Simulation summary

Br in place of one Mo atom 5.0 Å below the Si-terminated tetragonal MoSi2(112) surface by rev-vdW-DF2 (remark: metastable, as a structure with a displaced host atom lies lower) -> height of Br above the clean surface's top atoms -4.86 Å, displacement of Br from the lattice site 0.74 Å, distance from Br to the nearest Si 2.40 Å, distance from Br to the nearest Mo 2.63 Å, Bader charge of Br -0.74 e, largest displacement of a host atom 0.38 Å